Computed values

PPtYb (space group P-6m2); the Boltzmann equation for a metal (on r²SCAN's electron-phonon coupling, with PBEsol's spin-orbit correction); ρ_max/ρ_min over crystal directions: 4.28